Relaxed structures from a DFT study of N on O's site near the interface of amorphous HfO2 on amorphous In3GaZn2O8

They can include metastable forms and reference structures, such as a clean host or a free molecule. Learned potentials proposed many of the starting structures, and made any amorphous part.

A periodic cell (Ga20Hf80In60NO319Zn40, charge +3, net moment 2 μB), relaxed in HSE06:
520
Lattice="11 11 0 -11 11 0 0 0 26.6804" pbc="T T T"
O -5.795 14.368 0.055
In 1.704 9.268 0.255
O 4.323 16.772 0.324
In 1.716 20.238 0.263
O 4.309 5.867 0.352
O -5.986 11.008 0.536
O 5.038 11.039 0.525
Ga 0.832 4.101 0.718
O -7.526 8.282 0.727
O 3.461 8.329 0.74
Ga 0.805 15.076 0.747
In -1.389 1.855 0.919
O -0.481 5.421 0.912
In -1.353 12.816 0.948
O -0.532 16.38 0.924
O 0.4 7.801 1.117
Zn 5.033 12.896 1.081
O 0.441 18.742 1.094
Zn -6.06 12.815 1.153
O -4.009 5.337 1.41
Zn -4.108 7.427 1.423
Zn 6.914 7.456 1.438
O -3.964 16.386 1.436
O -3.595 9.669 1.466
O 7.413 9.668 1.464
O -2.146 7.359 1.593
O -2.123 18.384 1.611
In -1.402 9.403 1.781
In -1.407 20.423 1.788
O 0.553 2.64 1.869
O 0.689 10.226 1.901
In 1.892 11.953 1.923
O 0.572 13.588 1.909
O 0.665 21.178 1.897
O 1.922 5.033 2.029
In -6.181 9.511 1.968
In 4.839 9.543 1.964
In -9.21 11.943 1.972
O 1.921 16.052 1.964
In 3.64 6.566 2.14
Zn -5.256 15.118 2.054
In 3.645 17.525 2.1
Zn 7.192 11.44 2.227
Zn -3.81 11.468 2.183
In -2.144 5.289 2.298
Ga 0.716 6.461 2.371
O 3.542 13.166 2.416
Zn 5.894 15.14 2.394
In -2.13 16.27 2.378
Ga 0.719 17.445 2.402
O -1.779 11.405 2.461
O 9.212 11.437 2.454
O -7.535 13.124 2.509
O -4.61 13.288 2.479
O 6.4 13.296 2.502
O -1.891 3.236 2.728
O -5.637 7.63 2.77
O 5.367 7.649 2.775
O -1.849 14.217 2.812
O -7.939 10.392 2.93
O 3.102 10.429 2.933
Zn 3.007 3.83 3.314
O 2.077 7.349 3.295
Zn 3.001 14.824 3.253
O 2.107 18.331 3.285
O 4.603 5.014 3.386
O 4.591 16.04 3.445
O -5.273 10.742 3.529
O 5.77 10.729 3.536
O -0.468 5.862 3.647
In 1.521 9.264 3.68
O -0.519 16.972 3.665
In 1.511 20.219 3.715
Zn -6.869 11.809 3.842
Zn 4.218 11.876 3.822
In -0.062 3.516 3.881
O -0.751 9.086 3.881
Zn 7.721 13.435 3.939
Zn -3.349 13.488 3.926
O -0.751 20.133 3.912
In -0.022 14.357 4.002
O 0.594 1.361 4.121
O -3.053 5.618 4.24
O 0.639 12.288 4.311
O -3.09 16.637 4.309
In -1.075 11.126 4.487
In 9.923 11.164 4.483
In 5.799 6.524 4.603
In -1.749 7.362 4.649
In -1.784 18.416 4.647
In -5.243 6.569 4.654
O -3.705 8.067 4.822
O 1.835 14.959 4.755
O 1.857 3.769 4.923
O 7.252 8.095 4.873
O -3.005 11.704 4.896
O 7.996 11.693 4.932
In -4.337 9.914 5.201
In 6.626 9.948 5.297
O 3.468 12.327 5.488
O -1.123 3.645 5.65
O -7.679 12.182 5.571
O 3.843 6.881 5.683
O 1.846 9.304 5.736
O -3.893 14.132 5.705
O 7.095 14.104 5.676
O -1.161 14.7 5.701
O 3.839 17.865 5.707
Ga -2.878 4.646 5.843
O -9.18 9.206 5.765
Ga -2.851 15.658 5.9
In 1.382 1.656 5.997
In 2.627 5.256 6.249
O -6.276 9.632 6.192
In 1.528 12.096 6.228
In 2.614 16.221 6.187
O -4.654 5.516 6.34
O 4.746 9.706 6.328
O -4.692 16.548 6.407
O -1.07 7.879 6.533
Ga -7.687 8.41 6.533
Ga 3.349 8.47 6.495
O -0.386 11.024 6.528
O 10.733 11.16 6.468
O -1.149 18.888 6.556
Ga -6.605 11.347 6.727
Ga 4.267 11.419 6.884
In -3.311 12.403 6.888
In 7.638 12.438 6.935
Zn -5.438 14.643 6.878
Zn 5.524 14.605 6.868
Zn 0.236 20.216 6.878
Zn 0.309 9.165 6.956
O -3.607 10.338 7.103
O 7.463 10.373 7.183
O -5.401 12.57 7.27
O -2.161 5.284 7.445
O 5.579 12.579 7.38
O 1.028 16.489 7.447
O 3.875 4.257 7.514
O 1.047 5.489 7.503
O 3.839 15.247 7.491
O -2.232 16.226 7.588
In -0.424 3.986 7.694
In -0.364 14.947 7.668
O 0.963 2.226 7.937
Ga -1.806 7.01 7.932
O 2.749 11.305 7.889
O 0.845 13.21 7.921
Ga -1.9 18.009 7.943
Zn 6.09 6.408 8.029
O -1.887 2.316 8.055
Zn -4.616 6.048 8.158
O -1.976 13.259 8.172
O 2.89 8.081 8.251
O 2.77 19.09 8.284
N -7.248 10.816 8.511
In 10.3 11.591 8.541
In -0.609 11.559 8.589
O -3.415 7.533 8.717
O 7.496 7.605 8.712
O 0.574 9.731 8.84
O 6.351 15.076 8.793
O 0.386 20.749 8.802
O -4.746 14.714 8.942
Zn 1.46 17.649 8.938
Zn 1.498 6.727 8.986
In -3.738 9.663 9.013
In 7.014 9.735 9.077
O -6.278 10.53 9.212
O -0.572 6.999 9.302
Zn -5.331 12.778 9.318
O -0.618 18.034 9.279
Zn 5.432 12.358 9.397
Zn 2.158 12.924 9.352
Zn 2.02 2.025 9.52
In 2.694 9.81 9.489
In 4.309 15.477 9.532
In 4.281 4.433 9.58
O 5.001 10.425 9.565
In -2.844 14.617 9.65
In -2.97 3.366 9.744
In -8.728 9.552 9.742
O -1.812 9.991 9.731
O 9.015 10.068 9.744
O -3.859 11.706 9.696
O 7.304 12.244 9.694
O -0.946 4.224 9.8
O -5.71 6.394 9.826
O 5.276 6.368 9.772
O -0.825 15.273 9.795
O -7.05 13.386 9.877
O 3.994 13.474 9.884
O 2.657 16.688 10.247
O 2.662 5.627 10.255
Ga -0.408 8.779 10.262
Ga -0.627 19.801 10.268
O -0.573 1.223 10.502
O -0.553 12.178 10.54
O 1.33 7.966 10.735
O -8.787 11.402 10.68
O 2.327 11.449 10.729
Ga -1.195 5.906 10.793
Ga -1.143 16.944 10.796
O 1.207 19.02 10.765
In 7.007 7.066 10.946
O -4.579 9.064 10.867
In -3.975 7.065 10.954
In 3.767 7.169 11.119
O 6.621 9.071 11.12
O -2.945 16.294 11.104
O 1.643 2.946 11.245
O -2.981 5.264 11.154
In -2.471 11.586 11.219
O 1.664 13.968 11.186
In 3.836 18.146 11.176
O -1.873 7.671 11.332
In 8.518 11.605 11.257
O -1.861 18.676 11.336
O -7.38 9.154 11.435
O 3.576 9.136 11.495
Ga 5.157 10.137 11.546
In -0.415 3.039 11.629
O -2.53 13.714 11.593
In -0.375 14.01 11.581
O -2.508 2.71 11.76
Ga -5.792 10.056 11.798
Zn -10.283 11.393 11.896
Zn 0.794 11.379 11.885
In -7.422 12.889 11.928
In 3.569 12.928 11.917
In 2.041 4.781 12.138
O -0.154 9.671 12.103
O -6.94 15.044 12.069
O 4.056 15.096 12.089
In 2.039 15.788 12.107
O -0.238 20.693 12.111
O -0.122 5.217 12.172
O -5.596 11.847 12.231
O 5.421 11.893 12.214
O -0.118 16.24 12.179
O 5.42 6.726 12.484
O -5.533 6.763 12.556
In 1.345 8.303 12.802
In 1.241 19.29 12.85
Zn -2.956 4.223 12.909
O -3.03 10.627 12.939
Zn -2.953 15.157 12.861
O 8.024 10.696 13.008
In -1.835 8.796 13.102
O 2.629 17.628 13.12
In -1.925 19.814 13.111
O -0.204 1.529 13.178
Ga 4.991 5.082 13.243
O 2.64 6.585 13.155
O -0.203 12.529 13.16
Ga 4.991 16.097 13.272
O -8.408 11.965 13.522
O 2.597 11.995 13.535
O 5.192 9.855 13.645
O -5.786 9.799 13.702
O -4.601 15.061 13.76
O 6.396 15.091 13.802
O -0.283 7.468 13.858
O 1.241 14.933 13.941
O -0.365 18.464 13.878
O 1.243 3.92 13.955
Zn 5.846 8.041 13.953
O 7.7 7.711 14.077
O -3.228 7.756 14.126
Zn -5.089 7.972 14.083
Hf 6.354 11.418 14.216
Zn 3.371 10.373 14.338
Hf -4.615 11.409 14.264
O -1.791 4.569 14.418
Hf -0.024 5.563 14.393
Zn -7.656 10.371 14.376
O -1.806 15.523 14.381
Hf -0.059 16.544 14.377
O 2.228 19.759 14.648
Hf 1.198 2.021 14.704
O 2.258 8.752 14.65
Hf 1.209 13.039 14.687
Zn -1.167 11.741 14.758
Zn 9.801 11.734 14.752
O 4.339 5.291 14.975
O 4.324 16.322 14.996
O -5.797 12.904 15.081
O 5.207 12.93 15.09
Hf 3.147 6.99 15.355
O -10.485 10.948 15.39
O 0.523 10.947 15.381
O -2.896 11.428 15.365
O 8.076 11.441 15.388
Hf 3.126 18 15.364
Zn -2.685 6.726 15.604
Zn -2.732 17.726 15.576
O -0.527 2.438 15.685
O -6.118 7.982 15.707
O 4.905 7.968 15.661
O -0.525 13.444 15.682
O 1.497 5.901 15.824
Hf -5.173 14.888 15.755
Hf 5.832 14.9 15.78
O 1.465 16.919 15.799
O -5.115 10.764 16.188
O 5.856 10.762 16.171
O -8.52 13.375 16.231
O 2.473 13.392 16.224
O -1.024 16.925 16.234
O -0.983 5.943 16.257
O -7.875 10.714 16.305
O 3.125 10.724 16.286
O -4.041 5.456 16.387
O -3.516 13.774 16.352
O 7.489 13.804 16.38
Hf -1.759 14.849 16.444
O -4.039 16.426 16.378
Hf -1.741 3.859 16.451
Hf -9.636 9.731 16.711
Hf 1.386 9.733 16.689
Hf 4.346 12.219 16.848
Hf -6.651 12.216 16.867
O -3.358 7.941 17.077
O 7.639 7.936 17.062
Hf -5.183 8.935 17.239
Hf 5.81 8.937 17.2
O 2.49 7.831 17.254
Hf -3.209 11.909 17.323
Hf 7.788 11.919 17.322
O -6.303 14.379 17.33
O 4.675 14.396 17.34
O 2.47 18.833 17.251
O -0.197 8.29 17.382
O -0.213 19.284 17.379
O 0.142 4.118 17.605
O 0.132 15.128 17.598
Hf 0.63 17.405 17.64
Hf 0.661 6.421 17.656
O -1.525 10.69 17.661
O 9.477 10.692 17.669
Hf 2.011 3.318 17.916
Hf 2.012 14.322 17.912
O -1.751 2.09 18.238
O -2.362 4.662 18.218
O -1.762 13.087 18.231
O -2.376 15.651 18.218
Hf -1.948 8.811 18.349
O -5.043 12.274 18.333
O 5.946 12.272 18.318
Hf -3.925 17.023 18.35
Hf -1.964 19.815 18.35
Hf -3.914 6.024 18.361
O 5.309 7.39 18.424
O -5.687 7.399 18.452
O -6.5 9.91 18.536
O 4.5 9.896 18.526
O -3.772 10.032 18.53
O 7.221 10.029 18.512
O -9.709 10.677 18.485
O 1.293 10.678 18.473
O 2.195 5.18 18.714
O -7.628 12.9 18.685
O 3.363 12.897 18.674
O 2.174 16.195 18.698
O 0.904 2.137 19.13
O 0.894 13.142 19.115
Hf -0.515 0.576 19.238
Hf -0.51 11.574 19.228
O -5.027 15.818 19.335
O 5.984 15.812 19.334
Hf -0.945 3.689 19.443
Hf -7.372 8.162 19.426
Hf 3.639 8.151 19.413
Hf 5.242 14 19.448
Hf -0.951 14.689 19.438
O -0.301 5.887 19.507
O -2.642 7.195 19.5
Hf -5.753 14.004 19.462
O -0.318 16.896 19.503
O -2.66 18.193 19.497
O 1.523 7.727 19.746
O 1.518 18.741 19.76
O -0.975 9.499 19.997
Hf -5.101 10.71 20.047
Hf 5.897 10.706 20.03
O -0.982 20.501 20
Hf -8.495 11.693 20.105
Hf 2.501 11.685 20.089
O 6.827 13.442 20.508
O -4.173 13.455 20.526
Hf 1.541 5.787 20.641
Hf 1.529 16.798 20.635
O -1.165 1.955 20.703
O -2.28 4.513 20.735
O 3.634 6.566 20.677
O 2.722 9.725 20.747
O -6.48 12.046 20.739
O 4.516 12.041 20.722
O -1.165 12.952 20.692
O -2.281 15.511 20.74
O 3.629 17.562 20.657
O -8.279 9.732 20.756
O -5.931 9.038 20.916
O 5.072 9.035 20.907
O 0.495 4 21.031
O -10.358 11.201 21.007
O 0.641 11.197 20.997
O 0.488 15.004 21.024
Hf -1.69 6.353 21.145
Hf -1.702 17.357 21.141
Hf 0.717 9.083 21.189
O -6.689 14.695 21.178
O 4.303 14.694 21.15
Hf 0.709 20.09 21.199
O 7.327 10.647 21.375
O -3.673 10.653 21.39
O -8.689 12.935 21.733
O 2.301 12.936 21.711
O 0.121 6.988 21.881
O 0.103 17.993 21.88
Hf -3.515 14.507 22.009
Hf 7.478 14.499 21.989
Hf 0.326 2.157 22.079
O -2.957 7.616 22.094
Hf 0.32 13.158 22.071
O -2.956 18.626 22.101
Hf 4.391 16.497 22.233
Hf 4.389 5.493 22.256
O -4.592 5.22 22.388
O -4.594 16.226 22.398
O 2.259 5.625 22.546
O 2.252 16.648 22.533
Hf -7.102 9.146 22.61
Hf 3.907 9.152 22.601
Hf 4.15 13.159 22.649
Hf -2.781 9.525 22.655
Hf 8.22 9.542 22.662
Hf -6.839 13.157 22.679
O 1.971 8.564 22.822
O -0.766 9.406 22.792
O 1.961 19.566 22.825
O -0.768 20.422 22.802
O -2.144 5.38 23.077
O -6.795 11.04 23.136
O 4.204 11.048 23.12
O -2.158 16.376 23.088
O -2.115 2.631 23.273
O -6.205 7.38 23.275
O 4.814 7.392 23.284
O -4.797 13.364 23.278
O 6.189 13.372 23.257
O -2.095 13.621 23.269
O 4.028 15.055 23.632
O 0.616 0.69 23.731
O 0.596 11.688 23.714
O -6.936 15.05 23.68
O 0.427 3.258 23.809
Hf -3.739 6.596 23.796
Hf 1.356 6.87 23.818
O 0.427 14.262 23.81
Hf -3.755 17.613 23.789
Hf 1.341 17.874 23.822
O -2.38 10.908 24.248
O -3.717 8.657 24.256
O 7.287 8.665 24.259
O 8.62 10.927 24.255
Hf -1.283 4.219 24.534
Hf -1.279 15.213 24.538
O -7.765 12.833 24.599
O 3.206 12.843 24.562
Hf -0.48 10.255 24.677
Hf -3.442 12.693 24.665
Hf 7.528 12.715 24.666
Hf -0.48 21.267 24.693
O -0.065 5.923 24.901
O -7.272 9.196 24.852
O 3.726 9.226 24.854
O 6.134 11.203 24.933
O -0.083 16.923 24.91
O -5.246 5.812 24.995
O 5.738 5.819 25.019
O 2.82 6.316 25.047
O -4.87 11.216 24.966
O 2.802 17.306 25.041
O 0.587 8.513 25.239
O 0.585 19.52 25.241
Hf 1.177 1.923 25.261
Hf -6.886 11.106 25.274
Hf 4.127 11.138 25.262
Hf 1.168 12.909 25.253
O -2.957 3.513 25.491
O -2.585 6.269 25.485
O -2.983 14.51 25.466
O -2.611 17.268 25.499
Hf 3.867 4.408 25.643
Hf -6.516 7.388 25.589
Hf 4.485 7.438 25.607
Hf 3.828 15.34 25.596
Hf -3.704 9.886 26.061
Hf 7.301 9.905 26.059
O -0.161 0.605 26.194
O -0.407 3.153 26.185
O -1.701 9.156 26.219
O -0.149 11.572 26.186
O -0.421 14.122 26.196
O -1.697 20.162 26.223
O 2.165 3.563 26.258
Zn -4.249 4.695 26.287
Hf -0.967 7.127 26.339
O 2.144 14.518 26.281
Zn -4.098 15.841 26.276
O 5.26 14.204 26.394
Hf -0.969 18.12 26.374
O -4.959 8.308 26.54
O 6.048 8.325 26.546
O -8.637 11.301 26.525
O 2.375 11.317 26.505
O -3.046 11.965 26.636
O 7.927 11.975 26.634
